First-principles data

Task: estimate the MS-B86bl result for AuPSeS (P1) (remark: doubtful: it includes the strain energy of another functional's geometry).
Answer: energy of mixing from AuPS2 and AuPSe2 in the Pm structure -0.626 meV/atom